Calculated properties

zinc-blende boron phosphide in F4̄3m, no. 216, tungsten interstitial defect, μi = μi(pure element) for every species by r2SCAN with HSE06 band edges (remark: a lower state may be missing; not checked against measurements) => defect formation energy with EF halfway between the VBM and CBM 7.04 eV, favoured charge state with the Fermi energy at the middle of the band gap 0.00 e
C-type dysprosium oxide, nitrogen substituting for oxygen, μi = μi(pure element) for every species by r2SCAN with HSE06 band edges (remark: the guest's 4f shell is frozen; not checked against measurements) => defect formation energy with EF halfway between the VBM and CBM 5.38 eV, favoured charge state with the Fermi energy at the middle of the band gap -1 e
polar orthorhombic zirconia, sodium substituting for zirconium, μi = μi(pure element) for every species by DFT-HSE06 (remark: a hybrid suits this metal reservoir poorly; not checked against measurements) => defect formation energy with EF halfway between the VBM and CBM 7.28 eV, favoured charge state with the Fermi energy at the middle of the band gap -3 e, ΔEf(q = 0) with the Fermi energy at the VBM 11.45 eV, ΔEf(q = -1) with the Fermi energy at the VBM 12.53 eV, ΔEf(q = -3) with the Fermi energy at the VBM 15.57 eV
diamond cubic Si in Fd-3m, vanadium (V, which isn't a vacancy) on Si's site, with the pure elements as reservoirs by rev-vdW-DF2 with HSE06 band edges (remark: not checked against measurements) => defect formation energy with EF halfway between the VBM and CBM 2.81 eV, favoured charge state with the Fermi energy at the middle of the band gap -1 e
HfO2 in Pca21, Ce on Hf's site, with the pure elements as reservoirs by rev-vdW-DF2 with HSE06 band edges (remark: not checked against measurements) => defect formation energy with EF halfway between the VBM and CBM 0.96 eV, favoured charge state with the Fermi energy at the middle of the band gap 0.00 e
zinc-blende GeSi, platinum substituting for germanium, μi = μi(pure element) for every species by r2SCAN with HSE06 band edges (remark: not checked against measurements) => defect formation energy with EF halfway between the VBM and CBM 0.12 eV, favoured charge state with the Fermi energy at the middle of the band gap 0.00 e
magnesium oxide in Fm3̄m, no. 225, platinum interstitial defect, μi = μi(pure element) for every species by rev-vdW-DF2 with HSE06 band edges (remark: a lower state may be missing; not checked against measurements) => defect formation energy with EF halfway between the VBM and CBM 10.66 eV, favoured charge state with the Fermi energy at the middle of the band gap 0.00 e
bromellite (beryllium oxide), vanadium substituting for beryllium, μi = μi(pure element) for every species by r2SCAN with HSE06 band edges (remark: not checked against measurements) => defect formation energy with EF halfway between the VBM and CBM 4.14 eV, favoured charge state with the Fermi energy at the middle of the band gap 1 e
zinc-blende gallium arsenide in F4̄3m, no. 216, strontium substituting for gallium, μi = μi(pure element) for every species by rev-vdW-DF2 with HSE06 band edges (remark: not converged with the cell's size; not checked against measurements) => defect formation energy with EF halfway between the VBM and CBM 0.89 eV, favoured charge state with the Fermi energy at the middle of the band gap -1 e
alpha-alumina, copper substituting for aluminum, μi = μi(pure element) for every species by DFT-HSE06 (remark: not checked against measurements) => defect formation energy with EF halfway between the VBM and CBM 5.87 eV, favoured charge state with the Fermi energy at the middle of the band gap -1 e, ΔEf(q = +1) with the Fermi energy at the VBM 7.01 eV, ΔEf(q = 0) with the Fermi energy at the VBM 7.34 eV, ΔEf(q = -1) with the Fermi energy at the VBM 9.93 eV, ΔEf(q = -2) with the Fermi energy at the VBM 15.04 eV
2H-tungsten disulfide, argon interstitial defect, μi = μi(pure element) for every species by rev-vdW-DF2 with HSE06 band edges (remark: a lower state may be missing; not converged with the cell's size; not checked against measurements) => defect formation energy with EF halfway between the VBM and CBM 3.77 eV, favoured charge state with the Fermi energy at the middle of the band gap 0.00 e
α-molybdenum ditelluride, hydrogen substituting for tellurium, μi = μi(pure element) for every species by DFT-HSE06 (remark: not checked against measurements) => defect formation energy with EF halfway between the VBM and CBM 2.11 eV, favoured charge state with the Fermi energy at the middle of the band gap 0.00 e, ΔEf(q = +1) with the Fermi energy at the VBM 1.88 eV, ΔEf(q = 0) with the Fermi energy at the VBM 2.11 eV, ΔEf(q = -1) with the Fermi energy at the VBM 2.82 eV